Simulation summary

- GaAlAsP [R3m], Ti on Al's site: the study of a defect (r2SCAN, against HSE06's band edges) defect's formation energy in mid-gap, under the growth that favours it 2.08 eV
- alpha-Cs2MoO4 [Pnma]: DFT (r2SCAN) bulk modulus 22 GPa
- CuAu-ordered GaAs<sub>0.5</sub>P<sub>0.5</sub>: r2SCAN+rVV10 share of the equilibrium shape on {001} 0.0 %
- Ag<sub>2</sub>HgSiTe<sub>4</sub> (0 0 1) surface [No. 121]: RPBE (remark: relaxed again to a volume 10% larger than its try's) adsorption energy of C by RPBE 4.52 eV